Calculated properties

LDA on r2SCAN+rVV10 geometries run on (010) 180° domain wall in orthorhombic Pca21 HfO2, with the tetragonal pattern reversed and the polar layers in register, which is locally Pbca, strained across the polar axis by +3% along a and 0% along b (remark: not checked against measurements) finished: domain wall formation energy per unit area = -13.8 mJ/m²